Co (Fm-3m)
functional: PBEsol+DMFT
largest lasting moment of a d shell in the paramagnet: 0.610 μB
largest instantaneous moment of a d shell: 1.575 μB
mass enhancement of the quasiparticles: 1.972

hexagonal Nb₂RhAl₃ (P6₃/mmc), (10-10)-oriented surface, thickness t = 4.5 Å
functional: PBEsol+DMFT
largest lasting moment of a d shell in the paramagnet: 0.213 μB
largest instantaneous moment of a d shell: 1.768 μB
mass enhancement of the quasiparticles: 1.127

tetragonal Ta₅TiIn₂ (I4/mmm)
functional: PBEsol+DMFT
largest lasting moment of a d shell in the paramagnet: 0.142 μB
largest instantaneous moment of a d shell: 1.589 μB
mass enhancement of the quasiparticles: 1.038

tetragonal FeRh₅Ga₄ (P4/mmm), (110)-oriented surface, thickness t = 4.2 Å
functional: PBEsol+DMFT
largest lasting moment of a d shell in the paramagnet: 2.937 μB
largest instantaneous moment of a d shell: 3.070 μB

hexagonal Nb₃S₄ (P6₃/m), Cu-on-Nb substitution, 1-in-12 replacement
functional: PBEsol+DMFT
largest lasting moment of a d shell in the paramagnet: 0.141 μB
largest instantaneous moment of a d shell: 1.664 μB

Heusler TiCo2Al (Fm-3m)
functional: PBEsol+DMFT
largest lasting moment of a d shell in the paramagnet: 0.341 μB
largest instantaneous moment of a d shell: 1.582 μB

Ba6Ni5O15 (R32), Ge substituting for Ni (site 3 of 3), 1 in 5
functional: PBEsol+DMFT
largest lasting moment of a d shell in the paramagnet: 1.923 μB
largest instantaneous moment of a d shell: 1.949 μB

orthorhombic CoNiInSb (Pmma)
functional: PBEsol+DMFT
largest lasting moment of a d shell in the paramagnet: 0.503 μB
largest instantaneous moment of a d shell: 1.441 μB

L12 FePd₃, Au-on-Fe substitution, 1-in-8 replacement
functional: PBEsol+DMFT
largest lasting moment of a d shell in the paramagnet: 2.992 μB
largest instantaneous moment of a d shell: 3.100 μB

MnNi6Zn (P4/mmm), neutral Ni-on-Mn antisite, 32-atom cell
functional: PBEsol+DMFT
largest lasting moment of a d shell in the paramagnet: 3.429 μB
largest instantaneous moment of a d shell: 3.615 μB

tetragonal TiCo₆Al (P4/mmm)
functional: PBEsol+DMFT
largest lasting moment of a d shell in the paramagnet: 0.676 μB
largest instantaneous moment of a d shell: 1.610 μB

tetragonal Hf₂Rh₂In (P4/mbm), (100)-oriented surface, thickness t = 3.8 Å
functional: PBEsol+DMFT
largest lasting moment of a d shell in the paramagnet: 0.000 μB
largest instantaneous moment of a d shell: 1.231 μB
mass enhancement of the quasiparticles: 1.047

rhombohedral Ti₂GeN (R-3m)
functional: PBEsol+DMFT
largest lasting moment of a d shell in the paramagnet: 0.138 μB
largest instantaneous moment of a d shell: 1.560 μB
mass enhancement of the quasiparticles: 1.201

rhombohedral LuMoN₃ (R3c)
functional: PBEsol+DMFT
largest lasting moment of a d shell in the paramagnet: 0.021 μB
largest instantaneous moment of a d shell: 1.643 μB

monoclinic TiInAl₂N₄ (Pm)
functional: PBEsol+DMFT
largest lasting moment of a d shell in the paramagnet: 0.294 μB
largest instantaneous moment of a d shell: 1.381 μB
mass enhancement of the quasiparticles: 1.272

tetragonal TaMn₂Ge (P4/mmm)
functional: PBEsol+DMFT
largest lasting moment of a d shell in the paramagnet: 0.549 μB
largest instantaneous moment of a d shell: 1.919 μB

orthorhombic CaV₂O₅ (Pmmn)
functional: PBEsol+DMFT
largest lasting moment of a d shell in the paramagnet: 0.986 μB
largest instantaneous moment of a d shell: 1.576 μB

triclinic TaNi₅ (P-1)
functional: PBEsol+DMFT
largest lasting moment of a d shell in the paramagnet: 0.111 μB
largest instantaneous moment of a d shell: 1.030 μB
mass enhancement of the quasiparticles: 1.478

RhPdGa (I4mm), (100) surface, 11.6 Å film
functional: PBEsol+DMFT
largest lasting moment of a d shell in the paramagnet: 0.249 μB
largest instantaneous moment of a d shell: 1.227 μB
mass enhancement of the quasiparticles: 1.221

orthorhombic distrontium cuprate (Immm)
functional: PBEsol+DMFT
largest lasting moment of a d shell in the paramagnet: 0.140 μB
largest instantaneous moment of a d shell: 0.761 μB

hexagonal barium nickelate (P6₃mc), Zr-on-Ba substitution, 1-in-6 replacement
functional: PBEsol+DMFT
largest lasting moment of a d shell in the paramagnet: 0.715 μB
largest instantaneous moment of a d shell: 1.280 μB

tetragonal Fe₇Co (P4/mmm), Al-on-Fe substitution (site 1 of 4), 1-in-28 replacement
functional: PBEsol+DMFT
largest lasting moment of a d shell in the paramagnet: 1.802 μB
largest instantaneous moment of a d shell: 2.356 μB

hexagonal VNbO₄ (P-6m2)
functional: PBEsol+DMFT
largest lasting moment of a d shell in the paramagnet: 0.540 μB
largest instantaneous moment of a d shell: 1.690 μB

orthorhombic palladium tetrafluoride (Cmce), free-standing 2D crystal, number of layers: 2
functional: PBEsol+DMFT
largest lasting moment of a d shell in the paramagnet: 0.024 μB
largest instantaneous moment of a d shell: 1.029 μB